Calculated properties

Task: estimate the HSE06 result for O_i close to the Si(001)–HfO2 boundary (0.5 Å into the amorphous HfO2 from interface 1, the upper (001) face of Si against HfO2, bonded to 1 Hf + 2 Si at charge 0, bonded to 1 Hf + 1 Si at charge -2) (remark: one site in one model; the defect moves or rebonds away from this site).
Answer: total spin magnetic moment (q = 0) 0.00 μ_B, d_min of the O atom (bond to Si, q = 0) 1.684 Å and IAO atomic charge of O for the defect in charge state 0 -0.89 e

Task: estimate the PBEsol on rescaled r2SCAN geometries result for a He_i center in hexagonal AlTi2C in P63/mmc (in a 1 bar helium atmosphere, barring compound formation) (remark: not checked against measurements).
Answer: log10 of the equilibrium concentration of dissolved He in atoms per host atom at 100 °C -38.9, log10 of the equilibrium concentration of dissolved He in atoms per host atom at 400 °C -24.3 and log10 of the equilibrium concentration of dissolved He in atoms per host atom at 800 °C -17.5

Q: What does r2SCAN ΔSCF on r2SCAN+rVV10 geometries give for a surface Al atom (bonded to 3 O, and to N of the adsorbate; 0.2 Å below the adsorbate-free surface's top heavy atom) beside intact adsorbed NH3 on bare a-Al2O3 (surface concentration Γ = 0.90 nm⁻²) (remark: one small patch, and a learned potential made the glass; its calibration, in a metal, may not carry over)?
A: The Al 2p3/2 binding energy (referenced to the vacuum level of the adsorbate-free surface, calibrated to one measured line) is 79.38 eV.

Task: estimate the r2SCAN result for the 13 non-hydroxyl O atoms (those within 4 Å of the defect) at interstitial H (charge +1; as a hydroxyl; nearest metals Ga at 2.4 Å, In at 2.6 Å, Ga at 2.7 Å, Ga at 2.9 Å and Ga at 3.0 Å) in amorphous In-Ga-O with In:Ga = 1:5 (remark: not checked against measurements; a learned potential made the glass; without the cell's charged background, about 0.2 eV higher per unit of positive charge).
Answer: average initial-state O 1s BE shift vs. the same atoms in the defect-free cell 0.08 eV

Task: estimate the LAK on r2SCAN geometries result for an O atom (bonded to 3 In at 2.12 to 2.19 Å) in amorphous In-Zn-O with In:Zn = 5:1 (no defects, quench #3) (remark: such values missed their lab check; a learned potential made the glass).
Answer: ¹⁷O quadrupole coupling C_Q (eQV_zz/h) 4.89 MHz

Q: What does RPBE//r2SCAN+rVV10 give for the etch step (*O)3Si(OH) + HF(g) + H2O(g) → (*O)2SiF(OH) + *OH + H2O(g) (HF breaking the Si-O back bond, with H2O as the proton's relay) on silylated a-SiO2 (OSiMe3: 2.1 nm⁻², OH: 2.1 nm⁻²) (Si site, reactant r(Si-O) = 1.60, 1.61, 1.62, 1.65 Å, rupture of the 1.61 Å bond, A_cell = 1.45 nm²) (remark: not checked against measurements; a better way to the gas may need less; one patch of a glass that a learned potential made; one site of one small amorphous model; the product is barely a minimum)?
A: The desorption energy of the gas-phase product is 0.13 eV.

Q: What does HISS give for hydrogen–vacancy complex (one H in V_O) in low-density amorphous InGaZnO4 with ρ = 5.24 g/cm³ (remark: a learned potential made the glass; not checked against measurements; some of its traps are shallow in r2SCAN, and may ionise in a larger cell; at some sites another trap is over 1 eV lower)?
A: The site-to-site standard deviation of the +1/-1 thermodynamic transition level, allowing any energy-lowering hop in each charge state is 0.26 eV.

Q: What does r2SCAN on HSE06 geometries give for interstitial W in wurtzite GaN in P63mc (charge +1, spin 1/2, about Cs symmetry, nucleus: Ga with 4 N at 1.93 to 1.95 Å, 4.96 Å from the atom with the most spin, mean of 2 alike) (remark: the isotropic part lacks core polarization; in a test radical the isotropic part was over 25% off the all-electron value)?
A: The gallium-69 contact hyperfine constant is 9.76 MHz and the b(⁶⁹Ga) (axial hf term, A∥ = a + 2b) is 0.85 MHz.

Task: estimate the binary-encounter-Bethe (BEB) theory on G0W0 levels//ωB97X-D3(BJ) result for gaseous GaBr3(thf) (name: tribromo(tetrahydrofuran)gallium) (remark: this method missed its lab check).
Answer: maximum of the total ionization cross section σ_ion(E) for electron collisions 27.4 Å²

Q: What does r2SCAN on HSE06 geometries give for a Mo_Al center in wurtzite AlN in P63mc (charge +2, spin 1/2, about Cs symmetry, nucleus: N with 1 Mo at 1.91 Å and 3 Al at 1.94 to 1.97 Å, 1.91 Å from the atom with the most spin, mean of 2 alike) (remark: in a test radical the isotropic part was over 25% off the all-electron value)?
A: The a_iso(¹⁴N) is 0.68 MHz and the axial part b of the ¹⁴N hyperfine interaction (A∥ = a_iso + 2b) is 2.87 MHz.

Q: What does ωB97X-D3(BJ) give for gaseous W((CH3)3CN)2(N(CH3)2)(HCOO)?
A: The electric dipole moment is 1.73 D.

Q: What does PBEsol ΔSCF on r2SCAN+rVV10 geometries give for a surface Hf atom (bonded to 6 O, and to N of the adsorbate; 1.5 Å below the adsorbate-free surface's top heavy atom) beside the adsorbed product of the step O-H* + Ta(NMe2)5 → O-Ta(NMe2)4* + HNMe2 on hydroxylated monoclinic HfO2(-111), with 2.3 terminal OH and 2.3 bridging OH per nm² (coverage 0.76 per nm²) (remark: its lab check passed, but had no case like this; its calibration, in a metal, may not carry over; the product may have lower forms; less sure for a transition metal in a compound)?
A: The Hf 4f7/2 binding energy (referenced to the vacuum level of the adsorbate-free surface, calibrated to one measured line) is 20.97 eV.

Task: estimate the PBEsol (partly with r2SCAN force constants) + T-matrix and Boltzmann transport result for a Se_N center in β-Si3N4 (site: N 2c (3-fold axis), charge state: -1, 1E20 defects/cc, w/o free-carrier scattering) (remark: the same calculation in r2SCAN missed its lab check on dopants that give free carriers; the defect's scattering is probably a little low; this method makes the pure crystal's conductivity far too high).
Answer: mean phonon-defect scattering rate τ⁻¹ at a frequency of 2 THz 2.4 ns⁻¹, mean phonon-defect scattering rate τ⁻¹ at a frequency of 3 THz 33 ns⁻¹, mean phonon-defect scattering rate τ⁻¹ at a frequency of 4 THz 330 ns⁻¹, mean phonon-defect scattering rate τ⁻¹ at a frequency of 6 THz 190 ns⁻¹, mean phonon-defect scattering rate τ⁻¹ at a frequency of 8 THz 170 ns⁻¹ and mean phonon-defect scattering rate τ⁻¹ at a frequency of 12 THz 170 ns⁻¹

Task: estimate the r2SCAN result for a free-standing 0.87 nm diameter [110] nanowire of Mo3Si in Pm-3n (28 atoms per repeat, as Mo21Si7).
Answer: N(E_F) 0.352 states/(eV atom)

Task: estimate the r2SCAN on HSE06 geometries result for a Se_O center in c-In2O3 (charge +1, spin 1/2, about C1 symmetry, nucleus: In with 6 O at 2.16 to 2.22 Å, 3.44 Å from the atom with the most spin) (remark: this charge is never the stable one; the isotropic part lacks core polarization).
Answer: A_iso(¹¹⁵In) -56.1 MHz and axial hyperfine parameter b for indium-115 (with A∥ = a + 2b) -1.31 MHz

Task: estimate the LAK with a full core hole on r2SCAN geometries result for an O atom (neighbours Ga at 1.85 Å (which has 5 O), Ga at 2.02 Å (5 O), In at 2.09 Å (6 O)) in a-InGaZnO (In:Ga:Zn = 2:3:1) (defect-free, melt-quenched sample 2, broadened by 1 eV, energy scale aligned to the experimental peak of ZnO) (remark: not checked against measurements; a learned potential made the glass).
Answer: O K-edge σ_abs at peak 1 of 4 0.96 Mb, O K-edge XANES peak height (absolute cross section, 2nd of 4 peaks) 0.72 Mb, O K-edge absorption cross section at the 3rd of 4 peaks 0.86 Mb and absolute height of the 4th of 4 oxygen K-edge XAS peaks 0.46 Mb

Task: estimate the rev-vdW-DF2 result for a Mo-site Fe next to a S-site O in an unsupported 2H-MoS2 monolayer (remark: its spin or shape changed in this method; such values missed their lab check).
Answer: (+1/0) level relative to the valence band maximum 0.51 eV, (+1/0) level's depth below the conduction band minimum 1.22 eV, vacuum-referenced (+1/0) charge transition level -5.65 eV, (0/-1) level relative to the valence band maximum 1.35 eV, (0/-1) level's depth below the conduction band minimum 0.38 eV and vacuum-referenced (0/-1) charge transition level -4.81 eV

Q: What does r2SCAN give for Hf on Zr's site next to a vacancy of O in monoclinic ZrO2 in P21/c (charge +2, on the O site with 3 Zr at 2.05 to 2.16 Å) (remark: such values missed their lab check)?
A: The initial-state O 1s core-level binding energy shift relative to the pristine crystal for an atom 4.9 Å from the defect center is 0.52 eV and the initial-state O 1s core-level binding energy shift relative to the pristine crystal for an atom 5.2 Å from the defect center is 0.62 eV.

Q: What does rev-vdW-DF2 give for atomic N adsorbed on Ru(0001) precovered with 1.3 dmbd per nm² (1.59 nm² cell, dmbd: 2,3-dimethylbutadiene)?
A: The net QTAIM charge on the adsorbate is -0.89 e, the change in work function due to adsorption is 0.03 eV and the top harmonic vibrational frequency of the adsorbed species is 540 cm⁻¹.

Q: What does harmonic transition-state theory on optB88-vdW//rev-vdW-DF2 give for the reaction IrCl(CO)3* → Ir(CO)3* + Cl* on Ir(111) precovered with 21.3 B per nm² (1.03 nm² cell) (remark: the same calculation in rev-vdW-DF2 missed its lab check on clean surfaces' barriers; the surface itself rearranges; the layer rearranges into a higher form than its reference, and a lower one may exist; the search may have missed a lower arrangement of the layer; no saddle, as the path falls straight to the products; may be too fast, as any rise to the separated fragments isn't counted)?
A: The log10 of the reactive sticking coefficient at 300 °C is 0.0.

Task: estimate the ωB97M-V/SMD//B3LYP-D4 with no outer waters result for aqueous [VF(OH)3(H2O)]⁻ (trigonal bipyramidal, triplet).
Answer: V IAO atomic charge 1.42 e, fluorine ligand partial charge from intrinsic atomic orbital analysis -0.75 e, average intrinsic atomic orbital (IAO) charge per OH ligand -0.60 e, OH2 ligand group charge from intrinsic atomic orbital analysis 0.12 e, q_IAO(most positive H) 0.429 e and spin population on V 1.98

Q: What does DD-PBE0 on HSE06 geometries give for the V_O–Si_Hf center in hafnon (HfSiO4) (charge -1, spin 1/2, about C1 symmetry, nucleus: O with 1 Si at 1.60 Å and 1 Hf at 2.06 Å, 2.42 Å from the atom with the most spin)?
A: The isotropic ¹⁷O hyperfine constant A_iso is -31.6 MHz, the ¹⁷O dipolar hyperfine coupling T (A∥ = a_iso + 2T) is -4.97 MHz, the ¹⁷O quadrupole coupling constant is -3.35 MHz and the Voronoi atomic spin population ρ is 0.039 electrons.

Task: estimate the rev-vdW-DF2 result for the reaction Pt(acac)2(g) + 6 H2O(g) → Pt(s) + 10 CO(g) + 13 H2(g) (acac: acetylacetonate) (remark: this method missed its lab check, putting depositions too far uphill).
Answer: reaction energy (electronic) 15.26 eV, Gibbs reaction energy at 200 °C, all gases at 1 bar each 1.80 eV, Gibbs reaction energy at 300 °C, all gases at 1 bar each -0.37 eV and Gibbs reaction energy at 400 °C, all gases at 1 bar each -2.55 eV

Q: What does scalar-relativistic r2SCAN give for an isolated Re⁰–Os⁰ atom pair (pair potential normalized to the Coulomb repulsion of the bare nuclei, lowest electronic state obtained) (remark: not checked against measurements)?
A: The screening function χ at an internuclear separation of 1 Å is 0.00346.